Calculated properties

PBEsol gives Sr<sub>2</sub>NbTiO<sub>6</sub> [P4/mmm] a V/N of 12.6 Å^3/atom.
PBE predicts that Ag2CuIn [P3m1] (at 5 GPa) has a V/N of 17.1 Å^3/atom.